[r2SCAN] SrIr2O6 (Pnma), (001) surface: surface energy σ = 1.12 J/m^2
[r2SCAN+rVV10] monoclinic CsI4Y(111) (C2/c, No. 15) (remark: perhaps lowered by a distortion): surface energy σ = 0.11 J/m^2
[r2SCAN] cubic Ru2WZn(110) (Fm-3m, No. 225): surface energy σ = 2.75 J/m^2
[r2SCAN] tetragonal CuGa2Te4(114) (I-42m, No. 121): surface energy σ = 0.29 J/m^2
[r2SCAN] orthorhombic In2O5Sn(011) (Pnma, No. 62): surface energy σ = 1.19 J/m^2
[r2SCAN] cubic AlSbTi6(211) (Pm-3, No. 200): surface energy σ = 1.74 J/m^2
[r2SCAN+rVV10] gamma-CK2O3(010): surface energy σ = 0.50 J/m^2
[PBEsol] hexagonal Ni3SiTi2(20-23) (P6_3/mmc, No. 194), non-spin-polarized: surface energy σ = 2.53 J/m^2